{"formula": "gas-phase dissociative ionization e⁻ + AlCl(SMe) → AlCl + SMe⁺ (rearranged) + 2 e⁻", "xc": "ωB97M-V//ωB97X-D3(BJ)", "remark": "not checked against measurements", "thermodynamic energy threshold E_thr at 0 K [eV]": 9.46}
{"formula": "BN", "sg": "F-43m, No. 216", "case": "Cl(N), neutral, 1e20 defects/cm³", "xc": "PBEsol (partly with r2SCAN force constants) + T-matrix and Boltzmann transport", "remark": "the same calculation in r2SCAN missed its lab check; from a small supercell, whose images affect the defect strongly", "average defect scattering rate of 3 THz phonons from the force-constant difference alone [ns⁻¹]": 0.22, "average defect scattering rate of 4 THz phonons from the force-constant difference alone [ns⁻¹]": 0.75, "average defect scattering rate of 6 THz phonons from the force-constant difference alone [ns⁻¹]": 4.7, "average defect scattering rate of 8 THz phonons from the force-constant difference alone [ns⁻¹]": 24, "average defect scattering rate of 12 THz phonons from the force-constant difference alone [ns⁻¹]": 140, "average defect scattering rate of 16 THz phonons from the force-constant difference alone [ns⁻¹]": 160}
{"formula": "gaseous Mo(NH2O)(acac)2(OH)", "case": "acac: acetylacetonate", "xc": "ωB97M-V//ωB97X-D3(BJ)", "ground-state spin multiplicity": 3}
{"formula": "gas-phase ion-pair formation e⁻ + Co(CO)2(NO)(SMe2) → Co(CO)2(NO)⁻ + Me2S⁺ + e⁻", "xc": "B2GP-PLYP-D3(BJ)//ωB97X-D3(BJ)", "remark": "not checked against measurements", "thermodynamic energy threshold E_thr at 0 K [eV]": 8.17}
{"formula": "elementary step CH3CH(CH3)OH* → CH3C(CH3)OH* + H* on Ir(111) precovered with 1.9 cyclopentadienyl groups per nm²", "case": "1.61 nm² cell", "xc": "rev-vdW-DF2", "remark": "this method missed its lab check on clean surfaces' barriers; the layer has a lower arrangement that the search missed", "forward activation barrier from the adsorbed reactant [eV]": 0.79}
{"formula": "RhSi", "sg": "Pnma", "case": "interstitial I, another low site, I takes a site of Si and pushes that atom out, I next to 6 Rh and 3 Si, host Si displaced off the lattice sites, 0.10 Å from the nearest ideal Si site", "xc": "DFT (r2SCAN)", "remark": "rough, from a coarse k-mesh", "V_rel [Å3]": 28.4}
{"formula": "bare cubic TaN(100), distorted", "case": "surface Ta atom (bonded to 4 N, and to C of the adsorbate; 0.7 Å below the adsorbate-free surface's top heavy atom; one of 2 alike) beside reacted CF2 (split into C (on N and Ta) and 2 × F (on Ta)), coverage 0.65 per nm²", "xc": "r2SCAN ΔSCF on r2SCAN+rVV10 geometries", "remark": "its lab check passed, but had no case like this; the thin slab distorts; the surface is metastable, as it has a lower form; the slab is probably too thin, so it may be 0.4 eV off; its calibration, in a metal, may not carry over; other products may be lower", "Ta 4f7/2 binding energy (referenced to the Fermi level, calibrated to one measured line) [eV]": 23.63}
{"formula": "Aurivillius-phase Ta2Bi2SrO9", "sg": "Cmc2_1, No. 36", "case": "W(Sr), with the pure elements as reservoirs", "xc": "r2SCAN with HSE06 band edges", "remark": "not checked against measurements", "defect formation energy with E_F halfway between the VBM and CBM [eV]": 2.78, "energetically most favorable charge state, Fermi level halfway between VBM and CBM [e]": 4}
{"formula": "fluorinated monoclinic HfO2(001), with 7.6 bridging F per nm²", "case": "C atom (bonded to 2 O and C) of intact adsorbed acetic acid, coverage 0.95 per nm²", "xc": "HSE06 ΔSCF on r2SCAN+rVV10 geometries", "remark": "its lab check passed, but had no case like this; one of several forms of this termination; the surface is metastable, as it has a lower form; less sure, as electrons probably drifted into a level that the hole pulls down", "BE(C 1s) relative to E_vac of the surface prior to adsorption (single-line experimental calibration) [eV]": 295.60}
{"formula": "Al2O3/Al0.25Ga0.75N(0001) with N_O near the interface", "case": "2.9 Å into the amorphous Al2O3 from interface 2, the N face, (000-1), of Al0.25Ga0.75N against Al2O3, at a site bonded to 3 Al", "xc": "hybrid DFT (HSE06)", "remark": "one site in one model; this method missed its lab check", "isotropic hyperfine coupling constant A_iso of the 17O nucleus with the most spin density, charge state +3 [MHz]": -39.9}
{"formula": "Fe2 cluster adsorbed on monolayer MoTe2", "case": "lowest flat-lying form", "xc": "r2SCAN+rVV10", "shortest Fe-Fe bond length in the cluster [angstrom]": 2.21, "nearest-neighbour distance to surface Te [angstrom]": 2.48, "Bader net charge on the supported cluster (positive = electron-deficient) [e]": 0.45, "net Hirshfeld spin moment of the cluster [μ_B]": 6.0, "E_adh, frozen free-cluster reference (positive = bound) [eV]": 1.90}
{"formula": "beta-Ga2O3", "sg": "C2/m, No. 12", "case": "Se(O), on the O site with 3 Ga neighbours at a mean 1.91 Å, net spin 0 μB at charge +2 and 1 μB at charge +1", "xc": "DFT (r2SCAN)", "remark": "a lower electronic state was found; one charge is never the lowest (negative U); one vibration describes it poorly; the host also self-traps holes; such barriers missed their lab check, and real ones can be far lower", "classical barrier for hole capture at charge state +1 (configuration-coordinate diagram) [eV]": 0.23}
{"formula": "clean Mo(110) surface after addition of 3.6 Br/nm²", "case": "recoil ejection of Br from the surface, kick along the outward normal to the Br atom, which has 3 Br-Mo bonds to the surface and is outermost, 0.84 nm² cell at 0 K, one trajectory after a recoil of 4.458 eV", "xc": "r2SCAN molecular dynamics", "sphere-integrated magnetic moment on the Br after 16.5 fs [μ_B]": 0.00, "sphere-integrated magnetic moment on the Br after 35.34 fs [μ_B]": 0.00, "sphere-integrated magnetic moment on the Br after 53.53 fs [μ_B]": 0.00, "sphere-integrated magnetic moment on the Br after 79.4 fs [μ_B]": 0.00, "sphere-integrated magnetic moment on the Br after 110.61 fs [μ_B]": 0.00, "sphere-integrated magnetic moment on the Br after 140.23 fs [μ_B]": 0.00}
{"formula": "H interstitial near the HfSiO4–Si(001) interface", "case": "0.2 Å into the amorphous HfSiO4 from interface 2, the lower (001) face of Si against HfSiO4, bonded to 2 Si at charge +1, bonded to 1 Si at charge -1", "xc": "DFT (r2SCAN)", "remark": "one site in one model; the same calculation in HSE06 missed its lab check", "effective U for charge state 0 [eV]": 0.29}
{"formula": "interstitial O in amorphous Ga-Zn oxide (Ga:Zn = 1:5)", "case": "at a site where it rests at charge 0 as a peroxide ion, with O bonded to Zn at 2.01 Å, Zn at 2.05 Å, Zn at 2.08 Å, and O bonded to Zn at 2.00 Å, Zn at 2.14 Å", "xc": "DFT (r2SCAN)", "remark": "a learned potential made the glass; not checked against measurements, and a related check on crystals missed; a single hole may be bound too weakly; one site in one model; includes a lasting rearrangement of the glass; a lower form of another sort isn't counted", "(-/2-) thermodynamic transition level above the valence band edge [eV]": 0.10}
{"formula": "2H-WSe2:O (P63/mmc, 6.25% Se-site substitution, [O] = 2.0×10²¹ cm⁻³)", "case": "bulk layered crystal, periodic array of neutral dopants, at the undoped r2SCAN+rVV10 lattice, no spin-orbit coupling", "xc": "LAK on r2SCAN+rVV10 geometries", "remark": "not checked against measurements", "doping shift ΔE_v of the lowest-energy component of the split VB edge [eV]": -0.709, "spectral weight carried by the lowest component of the split valence band maximum [%]": 8, "ΔE on doping of the 2nd-lowest split VBM level [eV]": 0.171, "share of the valence-band-edge spectral weight in the second-lowest split level [%]": 85}